{"compound": "La₂NiZn₅", "space_group": "Cmcm", "method": "r2SCAN", "reflectivity at 450 nm [%]": 57, "reflectivity at 550 nm [%]": 60, "reflectivity at 633 nm [%]": 62, "reflectivity at 650 nm [%]": 63}
{"compound": "rock-salt PrN", "space_group": "Fm-3m", "method": "r2SCAN", "remark": "4f levels left out", "pressure derivative of the band gap [meV/GPa]": -11.9, "computed band gap volume deformation potential [eV]": 1.69, "computed slope of the minimum direct gap vs. ln(V/V_0) [eV]": 2.94, "inverse volume compressibility [GPa]": 142}
{"compound": "Cs₂LiP", "space_group": "Cmcm", "method": "r2SCAN+rVV10", "magnitude of the Li quadrupole coupling constant [MHz]": 0.481, "highest ν_NQR(Li) [MHz]": 0.241, "electric field gradient V_zz at P [×10²¹ V/m²]": -1.08, "EFG asymmetry (P)": 0.47}
{"compound": "Fe4CoIr5", "space_group": "Pmmm", "method": "r2SCAN", "mean atoms-in-molecules (AIM) charge on Fe [e]": 0.79, "mean atoms-in-molecules (AIM) charge on Co [e]": 0.51, "mean atoms-in-molecules (AIM) charge on Ir [e]": -0.74}
{"compound": "PbNiPuO6", "space_group": "P-31c", "method": "r2SCAN+U", "size of the spin moment per nickel atom with spin-orbit interaction included [μ_B]": 1.62, "size of the spin moment per plutonium atom with spin-orbit interaction included [μ_B]": 1.24}
{"compound": "AgMgSc", "space_group": "I4mm", "method": "r2SCAN", "absorption cross section per particle volume (C_abs/V) for a small sphere immersed in water, 400 to 700 nm [μm²/μm³]": 25, "absorption cross section per particle volume (C_abs/V) for a small sphere immersed in water, 700 to 1350 nm [μm²/μm³]": 6.9}
{"compound": "B₃O₁₀YYb₄", "space_group": "Cm", "method": "r2SCAN", "mean atoms-in-molecules (AIM) charge on Yb [e]": 1.66, "mean atoms-in-molecules (AIM) charge on Y [e]": 2.24, "mean atoms-in-molecules (AIM) charge on B [e]": 2.38, "mean atoms-in-molecules (AIM) charge on O [e]": -1.60}
{"compound": "HfRbS₃Tl", "space_group": "P2₁/m", "method": "r2SCAN+rVV10 shifted to the HSE06 gap", "n (λ = 589 nm, E nearly ⊥ ab)": 2.64, "RI at 589 nm (along b)": 2.91, "n (λ = 589 nm, E at 4° to a)": 2.92}
{"compound": "Ba₂MgSe₅Sn", "space_group": "Cmc2₁", "method": "r2SCAN+rVV10", "electric field gradient V_zz at Mg [×10²¹ V/m²]": 1.11, "EFG asymmetry (Mg)": 0.24, "magnitude of the Mg quadrupole coupling constant [MHz]": 5.36, "highest ν_NQR(Mg) [MHz]": 1.59, "electric field gradient V_zz at Sn [×10²¹ V/m²]": 5.50, "EFG asymmetry (Sn)": 0.88}
{"compound": "Rb3Na2AgF9", "space_group": "C2/m", "method": "r2SCAN", "density of electronic states at ε_F [per eV per atom]": 0.58}
{"compound": "Pt₂RhTe₆", "space_group": "P3̄1m", "method": "r2SCAN+rVV10", "5p orbital population per Te atom (occupied states)": 4.1, "occupied Te 5p band centre relative to E_F [eV]": -3.60}
{"compound": "AuNbS₂", "space_group": "P6₃/mmc", "method": "r2SCAN", "C11 [GPa]": 163, "C12 [GPa]": 47.5, "C13 [GPa]": 79.2, "C33 [GPa]": 405, "C44 [GPa]": 26.8}
{"compound": "Ge₄La₃Pd₂Rh₂", "space_group": "Immm", "method": "r2SCAN", "average interband dielectric loss factor ε″ over the 800–2500 nm band": 31}
{"compound": "F₆FeLa", "space_group": "Fm3̄m", "method": "r2SCAN+U", "m_e* (DOS) [m₀]": 41, "CB effective density of states at 300 K [cm⁻³]": 6.7e+21, "E(next same-spin CB) − E(lowest CB) [eV]": 0.00, "m_h* [m₀]": 9.9, "valence band DOS mass [m₀]": 14, "effective DOS N_v (T = 300 K) [cm⁻³]": 1.3e+21}
{"compound": "Ag₃Ba₂Sb₄Zn", "space_group": "P4̄m2", "method": "r2SCAN+rVV10", "electric field gradient V_zz at Ba [×10²¹ V/m²]": 2.68, "EFG asymmetry (Ba)": 0.57, "magnitude of the Ba quadrupole coupling constant [MHz]": 15.3, "highest ν_NQR(Ba) [MHz]": 8.05, "electric field gradient V_zz at Zn [×10²¹ V/m²]": -0.75, "EFG asymmetry (Zn)": 0.00}
{"compound": "GaHf₅Sb₃", "space_group": "P6₃/mcm", "method": "r2SCAN", "worst-axis resistivity scaling figure of merit ρ_0 × λ [×10⁻¹⁶ Ω m²]": 40.2}
{"compound": "SiO2", "space_group": "C222", "method": "r2SCAN", "computed energy gap [eV]": 6.55, "expt.": "SiO2 (quartz, P3121): band gap 9.0 eV (approximate)"}
{"compound": "Cu₂Sc₂Si₃", "space_group": "Cmcm", "method": "r2SCAN", "electric field gradient V_zz at Cu [×10²¹ V/m²]": -1.72, "EFG asymmetry (Cu)": 0.48, "magnitude of the Cu quadrupole coupling constant [MHz]": 9.15, "highest ν_NQR(Cu) [MHz]": 4.75}
{"compound": "BaLaZn₄", "space_group": "Imm2", "method": "r2SCAN", "interband contribution to ε_2 at 3 eV": 7.0, "interband contribution to ε_2 at 5 eV": 6.3}
{"compound": "KNiTe₃U", "space_group": "Cmcm", "method": "r2SCAN+rVV10", "occupied U 5f band centre relative to E_F [eV]": -0.59, "5s orbital population per Te atom (occupied states)": 1.7, "occupied Te 5s band centre relative to E_F [eV]": -10.94, "5p orbital population per Te atom (occupied states)": 4.5, "occupied Te 5p band centre relative to E_F [eV]": -2.61}
{"compound": "La₂Pd₄SbSn₃", "space_group": "P4̄m2", "method": "r2SCAN", "plasma energy [eV]": 4.29, "r.m.s. Fermi speed [×10⁵ m/s]": 5.43, "product of electrical resistivity ρ and carrier mean free path λ [×10⁻¹⁶ Ω m²]": 15.1, "min. plasma freq. [eV]": 3.13, "maximum plasma energy ħω_p [eV]": 4.77, "resistivity scaling figure of merit ρλ for the best axis [×10⁻¹⁶ Ω m²]": 12.4}
{"compound": "AlPt₂", "space_group": "Pmma", "method": "r2SCAN", "mean Pt Bader volume [Å3]": 19.4, "mean Al Bader volume [Å3]": 5.0}
{"compound": "Sb₂ScY", "space_group": "R3̄m", "method": "r2SCAN+rVV10", "Sc–Sb nearest-neighbor distance [Å]": 2.95, "Y–Sb nearest-neighbor distance [Å]": 3.07}
{"compound": "CoMoZn₂", "space_group": "P4mm", "method": "r2SCAN+SOC", "local orbital moment on Co for spin quantisation along the c axis [μ_B]": 0.062, "orbital moment of Co for a-axis magnetisation [μ_B]": 0.061}
{"compound": "BeSb2", "space_group": "C2/c", "method": "r2SCAN+rVV10", "C11 [GPa]": 95.9, "C12 [GPa]": 36.9, "C13 [GPa]": 39.7, "C22 [GPa]": 95.8, "C23 [GPa]": 39.7, "C33 [GPa]": 91.5}
{"compound": "NaMnBr4", "space_group": "C2/c", "method": "HSE06", "computed energy gap [eV]": 1.55}
{"compound": "Cl₃CrRb", "space_group": "C2/c", "method": "r2SCAN+U+rVV10", "mean Rb Bader volume [Å3]": 28.1, "mean Cr Bader volume [Å3]": 11.3, "mean Cl Bader volume [Å3]": 30.1}
{"compound": "AlCu₄Mn", "space_group": "Cmmm", "method": "r2SCAN", "reflectivity at 450 nm [%]": 47, "reflectivity at 550 nm [%]": 51, "reflectivity at 633 nm [%]": 57, "reflectivity at 650 nm [%]": 59}
{"compound": "Cl₆GeKY", "space_group": "P3̄1c", "method": "r2SCAN+rVV10", "m_e* (DOS) [m₀]": 12, "CB effective density of states at 300 K [cm⁻³]": 9.9e+20, "CB1–CB2 separation [eV]": 0.00, "m_h* [m₀]": 18, "valence band DOS mass [m₀]": 21, "effective DOS N_v (T = 300 K) [cm⁻³]": 2.4e+21}
{"compound": "BaCaMnTe₃", "space_group": "Cmcm", "method": "r2SCAN+rVV10", "average volume per atom [Å3/atom]": 33.3}
{"compound": "BaF₆Ir", "space_group": "R3̄", "method": "r2SCAN", "electron band mass [m₀]": 9.00}
{"compound": "AuCuNi", "space_group": "Cmcm", "method": "HSE06", "computed energy gap [eV]": 0.00}